DFT results

CoZr₆Cl₁₅ (space group Im-3m, cubic), at T = 300 K
functional: r2SCAN
median mean free path (MFP) of heat-conducting phonons: 58 nm
thermal-conductivity-weighted median phonon group velocity: 2.1 km/s
median phonon lifetime (heat-carrying modes): 23 ps

K₄Au₂BiSb (space group Amm2, orthorhombic)
functional: r2SCAN+rVV10
principal EFG component Vzz at the Au site: -45.0 ×10²¹ V/m²
EFG asymmetry (Au): 0.06
size of the Au NMR quadrupolar coupling CQ: 595 MHz
frequency of the uppermost Au NQR line: 298 MHz

Mn₂GaC (space group R-3m, rhombohedral)
functional: r2SCAN + spin-orbit coupling
orbital moment of Mn for c-axis magnetisation: 0.017 μB
orbital magnetic moment of manganese with spins along the a axis: 0.028 μB

VCoNi₁₄ (space group Amm2, orthorhombic)
functional: r2SCAN + spin-orbit coupling
MCA constant: 0.14 MJ/m³
MCA energy: 0.011 meV per magnetic atom
magnetic anisotropy field HK: 0.56 T
magnetic hardness parameter κ: 0.66
upper bound on (BH)_max: 81 kJ/m³